Simulation summary

transition-state theory with Eckart tunneling on ωB97M-V//ωB97X-D3(BJ) gives the gas-phase protolysis Ru(Me-amd)2(CO)2 + HI → Ru(Me-amd)I(CO)2 + HMe-amd (HMe-amd: N,N'-dimethylacetamidine, Me-amd: N,N'-dimethylacetamidinate) (remark: this method missed its lab check on rates; overstated, as the saddle lies below the reactants; the pair may be trapped as a complex) a log10 of the reaction probability per collision (100 °C, high-pressure limit) of -0.1, a log10 of the reaction probability per collision (200 °C, high-pressure limit) of -0.7, a log10 of the reaction probability per collision (300 °C, high-pressure limit) of -1.3 and a log10 of the reaction probability per collision (400 °C, high-pressure limit) of -1.8.
r2SCAN+rVV10 gives 6-layer MoS₂ with stacking order AbA-CaC-AbA-BcB-CaC-AbA (anion positions in capital letters, lowest atomic plane first) (remark: not checked against measurements) a share of the conduction band minimum on layer 5 from the bottom of 0.00 % and a share of the conduction band minimum on layer 6 from the bottom of 0.00 %.
r2SCAN+rVV10 on r2SCAN geometries gives an extra Ir atom in amorphous SiOₓ with x = 1.75 (charge +3, Fermi level at mid-gap, mean over cells' lowest sites) (remark: not checked against measurements; the glass is a bond-switching model) a solution energy (against bulk Ir) of 8.28 eV and a solution energy (against a free Ir atom) of 0.70 eV.
PBEsol ΔSCF on HSE06 geometries predicts that a C atom (bonded to 4 Si at 1.85 to 2.14 Å; 3.0 Å from the defect's centre; 3.8 Å into the 4H-SiC from the interface) at a C vacancy (charge -2; 5.6 Å into the 4H-SiC from the interface) in a stack of SiO₂/4H-SiC(1-100) stack (remark: atoms' shifts narrowly missed their lab check; one small model of the interface) has a core-level C 1s binding-energy shift (relative to the same atom without the defect) of -1.33 eV, an initial-state part of the C 1s shift (relative to the same atom without the defect) of -1.13 eV and a final-state (screening) part of the C 1s shift (relative to the same atom without the defect) of -0.20 eV.
r2SCAN+rVV10 predicts that the ligand transfer O* + PF5 → O-PF4* + F*, which hands F to a top Zn atom (originally bonded to 3 O) on clean wurtzite ZnO(10-10) surface (simulation cell with a 1.34 nm² cross-section parallel to the surface) has a F-Zn distance at the transition state (a bond that the reaction forms) of 2.19 Å, a P-O distance at the transition state (a bond that the reaction forms) of 1.60 Å, a P-F distance at the transition state (a bond that the reaction breaks) of 2.39 Å and a lower bound on the transition state's imaginary frequency of 123 cm-1.
RPBE predicts that a lone Pb ad-atom directly on RuAl(110), with no layer in between (remark: the same calculation in r2SCAN+rVV10 missed its lab check on barriers) has a hopping diffusion barrier in the easiest direction of 0.428 eV and a hopping diffusion barrier in the second easiest direction of 0.455 eV.
r2SCAN+rVV10 predicts that a shorted capacitor of wurtzite ZnO (0001) between Ti-ended TiN(111) electrodes (8 cation planes thick, rock-salt TiN strained to fit the film, single domain, planes counted from the interface that the polarization points away from) (remark: not checked against measurements; an interface reacted) has a density of states at the Fermi level in cation plane 7 of 0.026 per eV per cation and a density of states at the Fermi level in cation plane 8 of 0.11 per eV per cation.
HSE gives a Si-site vacancy close to the interface of a HfO₂/SiO₂ bilayer on Si(110) (4.4 Å into the Si from interface 4, the lower (110) face of Si against SiO2, at a site bonded to 4 Si) (remark: one site in one model; one charge is only metastable; this method missed its lab check) a transition level above valence band of Si (+2/+1) of -0.38 eV, a transition level below conduction band of Si (+2/+1) of 1.51 eV, a transition level above valence band of amorphous HfO2 (+2/+1) of 2.19 eV, a transition level below conduction band of amorphous HfO2 (+2/+1) of 3.36 eV, a transition level above valence band of amorphous SiO2 (+2/+1) of 3.20 eV and a transition level below conduction band of amorphous SiO2 (+2/+1) of 4.27 eV.
binary-encounter-Bethe (BEB) theory on Hartree-Fock orbitals with an ωB97M-V threshold predicts that gaseous SeMe(CF3) (name: methyl(trifluoromethyl)selenium) (remark: this method missed its lab check) has a peak total electron-impact ionization cross section of 10.4 Å².
RPBE//rev-vdW-DF2 predicts that the reaction between surface-bound Al(CH₃) and H that leaves Al and CH₄ adsorbed on a Ni₂Al₃(10-11) surface terminated by aluminum (remark: this method puts whole depositions too far uphill) has a reaction energy (each species adsorbed separately) of 0.19 eV.
LAK on r2SCAN geometries predicts that an In atom (bonded to 5 O; 2.97 Å from the defect) at interstitial H (charge -1; as a hydroxyl; nearest metals Ga at 2.4 Å, Ga at 2.7 Å, In at 2.8 Å, In at 3.0 Å and Ga at 3.1 Å) in amorphous mixed oxide of indium, gallium and zinc in the atomic proportions 1:4:1 (remark: such values missed their lab check, which had only other elements; a learned potential made the glass; metals trap two of the electrons, and in HSE06 such forms are almost never as stable as charge +1; the sign means little, as η is near 1) has a quadrupole coupling C_Q of ¹¹⁵In of 138 MHz.
r2SCAN ΔSCF on r2SCAN+rVV10 geometries gives a C atom (bonded to 3 H and C; one of 2 alike) of intact adsorbed iPrOH on bare cubic TaN(100), distorted (coverage 0.65 per nm²) (remark: not checked against measurements; the thin slab distorts; the surface is metastable, as it has a lower form; the slab is probably too thin, so it may be 0.4 eV off) an initial-state part of the C 1s shift (relative to C bonded to 3 H and C in gaseous iPrOH, a mean over 2 such atoms, after adding the adsorbate-free surface's work function) of 0.86 eV.
HSE gives a Mg-for-Zr substitution (Mg_Zr) in tetragonal zirconia (remark: a further charge may be stable) a highest stable charge of 0.00 e.
PBEsol ΔSCF on r2SCAN+rVV10 geometries predicts that a C atom (bonded to H and 2 C, and to 3 Mo of the surface; one of 2 alike) of intact adsorbed Mo(C6H6)2 on clean Mo(110) (surface coverage 0.89 nm⁻²) (remark: not checked against measurements; partly dissociated, with a bond stretched by over 18%) has a core-level C 1s binding-energy shift (relative to C bonded to H, 2 C and Mo in gaseous Mo(C6H6)2, after adding the adsorbate-free surface's work function) of -0.74 eV.
rev-vdW-DF2 gives Th diffusion along the coincidence interface of Ir(111) with two sheets of graphene (surface cell ratio 13:16, relative rotation 13.9°, residual graphene strain -0.5% / -0.5%) (remark: the same calculation in r2SCAN missed its lab check; an idealized interface) a segregation energy from its most stable site in bulk Ir (negative if bound) of -4.51 eV.
r2SCAN with a full core hole predicts that an O atom (neighbours Ga at 1.79 Å (which has 4 O), Ga at 1.88 Å (4 O), Ga at 1.91 Å (5 O)) in amorphous Ga-Zn mixed oxide with a molar Ga-to-Zn ratio of 5:1 (quenched, defect-free, sample ID 2, 1 eV broadening applied, energy calibrant: measured ZnO peak) (remark: not checked against measurements; a learned potential made the glass) has a peak cross-section of the O K-edge absorption (the only peak) of 1.52 Mb.
HSE06 ΔSCF on r2SCAN+rVV10 geometries predicts that a surface O atom (bonded to H and 2 Ti; donating an H bond to O; 1.2 Å below the adsorbate-free surface's top heavy atom; one of 2 alike) beside the adsorbed product of the step O-H* + Zr(NMe2)4 → O-Zr(NMe2)3* + HNMe2 on hydroxylated anatase TiO2(001), with 4.7 terminal OH per nm² (coverage 0.78 per nm²) (remark: its lab check passed, but had no case like this; the real surface's full reconstruction is left out; the product may have lower forms) has a core-level O 1s binding energy (from the vacuum level of the adsorbate-free surface, calibrated to one measured line) of 536.70 eV and a core-level O 1s binding-energy shift (relative to the substrate's own line) of 0.94 eV.
HSE gives an Ir-for-In substitution (Ir_In) in indium nitride a distance from the Ir atom to its nearest neighbour, N (charge +2) of 1.93 Å and a displacement of the Ir atom from the lattice site (charge +2) of 0.05 Å.
ωB97M-V/SMD//B3LYP-D4 gives the second TS of HF-promoted hydrolytic Si–O bond scission in aqueous Si(OSiH₃)₃-OH (a molecular model of SiO₂) (3 further explicit waters, etchant at 1 mol/L, associative path; at this point: Si-O breaks) a Si-O Wiberg bond order (bond to the leaving group) of 0.24, an intrinsic atomic orbital charge on the central Si of 1.89 e and an intrinsic atomic orbital charge on the leaving O of -0.72 e.
RPBE ΔSCF on r2SCAN+rVV10 geometries predicts that a C atom (in C4CrO4; bonded to O and Cr, and to 2 Ir of the surface) of reacted Cr(CO)6 (split into C4CrO4 (on Ir), CO2 (with O from the slab, with no bond to the surface) and CO (on Ir)) on Ir(111) with one fcc-bound O atom per four top-layer Ir atoms (2×2 periodicity) (surface coverage 0.98 nm⁻²) (remark: its lab check passed, but had no case like this; other products may be lower) has a core-level C 1s binding energy (from the Fermi level, calibrated to one measured line) of 285.59 eV.
r²SCAN gives an O atom (bonded to 3 Ga; 3.38 Å from the defect) at interstitial H (charge -1; as a hydroxyl; nearest metals Ga at 2.4 Å, In at 2.7 Å, In at 2.8 Å, Ga at 2.8 Å and In at 3.0 Å) in amorphous In-Ga mixed oxide with a molar In-to-Ga ratio of 2:1 (remark: such values missed their lab check; a learned potential made the glass; it may ionize in a larger cell; metals trap two of the electrons, and in HSE06 such forms are almost never as stable as charge +1) a quadrupole coupling C_Q of ¹⁷O of 5.36 MHz and a field-gradient asymmetry η of 0.35.
PBEsol on HSE06 geometries gives technetium replacing hafnium in monoclinic HfO2 (charge +2, spin 1/2, about C1 symmetry, nucleus: Tc with 7 O at 1.82 to 2.27 Å, part of the defect and with the most spin) (remark: transition-metal guests' couplings missed their lab check; the orbital term is left out, and may be large) an isotropic ⁹⁹Tc hyperfine coupling a of -201 MHz and an axial ⁹⁹Tc hyperfine coupling b (A∥ = a + 2b) of 126 MHz.
HSE predicts that an Ir-for-Ba substitution (Ir_Ba) in tetragonal barium titanate (remark: the perfect host is probably unstable at 0 K; spin-orbit coupling matters here, and is left out; less sure for a partly filled d or f shell; a charge may not be stable; the host's gap is unsure) has a transition level above valence band (+3/+2) of 1.08 eV, a transition level below conduction band (+3/+2) of 2.27 eV, a transition level above valence band (+2/+1) of 1.31 eV and a transition level below conduction band (+2/+1) of 2.04 eV.
r2SCAN with a full core hole predicts that an O atom (neighbours Ga at 1.81 Å (which has 3 O), Ga at 1.85 Å (4 O), Zn at 1.92 Å (3 O); 2.54 Å from the defect) at an O vacancy (charge 0; the missing O was bonded to 3 Ga and 1 Zn; nearest metals Ga at 1.6 Å, Ga at 1.7 Å, Ga at 2.1 Å, Zn at 2.4 Å and Ga at 3.1 Å) in amorphous Ga-Zn mixed oxide with a molar Ga-to-Zn ratio of 1:2 (remark: such values missed their lab check; a learned potential made the glass) has a shift of the onset of the O K-edge absorption (relative to the same atom without the defect) of -0.61 eV and a shift of the centroid of the O K-edge absorption (relative to the same atom without the defect) of -0.04 eV.